r²SCAN predicts that Ge5Si3 (P-4m2) has a single-crystal elastic constant C33 of 142.3 GPa, a single-crystal elastic constant C44 of 73.16 GPa, a Poisson's ratio (Voigt–Reuss–Hill average) of 0.205, a Vickers hardness (empirical model) of 9.181 GPa, a longitudinal sound speed in the polycrystalline material of 6.189 km/s and a vt (polycrystal) of 3.770 km/s.
AM05 predicts that Fe5CuSe8 (No. 216) (remark: doubtful) has a magnetic moment of 0.19 Bohr magnetons per atom.
r²SCAN predicts that AuCsC2 (No. 131) has a single-crystal elastic constant C13 of 7.09 GPa, a single-crystal elastic constant C33 of 15.47 GPa, a single-crystal elastic constant C44 of 1.21 GPa and a Poisson's ratio (Voigt–Reuss–Hill average) of 0.313.
rev-vdW-DF2 predicts that Ag2TeCl6 (No. 148) (-1% isotropic strain within the (11-20) plane) has a volume of 25.1 Å^3/atom.
MS0 predicts that Mo8Cu (No. 139) (uniaxial [110] strain of +1.5%) has a computed energy gap of 0.00 eV.
GGA-PBEsol gives germanium (Ge) (No. 96) ((100) plane strained biaxially by +3%, remaining dimensions unchanged) a computed energy gap of 0.18 eV.
HSE06 gives Cd4Cu2La3 (No. 12) a formation energy of -0.30 eV per atom.
SCAN predicts that Sn4AuNi (No. 123) has a DOS near EF (about ±0.2 eV) of 0.390 states/eV per atom.
Experimentally, SnCuU (P63/mmc) has a band gap of 0 eV (CaIn2 type, a metal, no gap). HSE06 predicts that SnCuU (No. 194) has a computed energy gap of 0.00 eV.
WC gives hexagonal magnesium diboride a DOS near EF (about ±0.2 eV) of 0.232 states/eV per atom and a mean Fermi speed of 8.449 10⁵ m/s.
GGA-PBEsol gives PbPd5As (No. 123) (-0.8% isotropic strain within the (001) plane) a direction-averaged in-plane stress σip (positive for tension) of -1.797 GPa.
mBEEF gives In4LaCa (No. 216) a formation energy of -0.52 eV per atom.
r2SCAN+D3(BJ) gives C7H5ClO2 (P21) an electron band mass of 4.00 m_0.
r²SCAN gives FeMn (No. 187) (56% unlike-species pairs, P-6m2 ordering) a formation energy of 0.63 eV per atom.
HSE06 predicts that In2Sc2Al3N7 (No. 139) (+1.5% isotropic strain within the (001) plane) has a computed energy gap of 1.81 eV.
MACE-MPA-0 (machine-learned potential) gives NbBiBa2O6 (No. 12) a lowest Γ-point phonon frequency excluding acoustic modes (imaginary reported as negative) of 38.09 cm⁻¹.